Computed values

* AlPd2La [P63/mmc]: PBEsol bulk resistivity at room temperature 18.8 uOhm cm
* TaHf3N4 [Pmm2], +1.5% uniaxial deformation along [100]: PBEsol bulk resistivity at room temperature 18.5 uOhm cm
* SrLa2AlO [P4/mmm]: PBEsol bulk resistivity at room temperature 32.5 uOhm cm
* PdPt3Si2 [C222]: PBEsol bulk resistivity at room temperature 5.0 uOhm cm
* IrMo [Amm2]: r2SCAN bulk resistivity at room temperature 34.5 uOhm cm
* In3CuCo [P3m1], +2% (11-20) biaxial strain: r2SCAN bulk resistivity at room temperature 11.7 uOhm cm
* CuTiSc [P4/nmm]: PBEsol bulk resistivity at room temperature 51.6 uOhm cm
* W3V [Immm]: r2SCAN bulk resistivity at room temperature 4.4 uOhm cm
* Ca2Pd3Cu [R-3m], on the lattice of Ca2Pd3Ag: PBEsol bulk resistivity at room temperature 12.2 uOhm cm
* VMoSi [Ima2], on the lattice of TiMoSi: PBEsol bulk resistivity at room temperature 68.3 uOhm cm
* AuRu2Sc3 [Cmmm]: PBEsol bulk resistivity at room temperature 6.0 uOhm cm
* NbTaSi2C4 [P3m1]: PBEsol bulk resistivity at room temperature 108.4 uOhm cm
* In5RuLu [P4/mmm]: PBEsol bulk resistivity at room temperature 19.3 uOhm cm
* Pd5TiSb [P4/mmm]: PBEsol bulk resistivity at room temperature 47.7 uOhm cm
* MoTi3C2As2 [P3m1]: PBEsol (remark: doubtful) bulk resistivity at room temperature 35.9 uOhm cm
* AlTiC2 [P-6m2]: PBEsol bulk resistivity at room temperature 40.4 uOhm cm
* TiVGe2Si2 [F222], on the lattice of TiNbGe2Si2: r2SCAN bulk resistivity at room temperature 23.3 uOhm cm
* CuRh5 [P4/mmm]: PBEsol bulk resistivity at room temperature 8.3 uOhm cm
* AlInMg2Sr [I4mm]: PBEsol bulk resistivity at room temperature 17.7 uOhm cm
* Cu6AuGe [P-6m2]: r2SCAN bulk resistivity at room temperature 9.6 uOhm cm
* GaInZr4 [I422]: PBEsol bulk resistivity at room temperature 42.5 uOhm cm
* TiLaAs [P4/nmm]: PBEsol bulk resistivity at room temperature 38.6 uOhm cm
* Pt5YTe [P4/mmm]: r2SCAN bulk resistivity at room temperature 35.2 uOhm cm
* InTa3 [P4/mmm], +0.8% uniaxial deformation along [001]: PBEsol bulk resistivity at room temperature 26.7 uOhm cm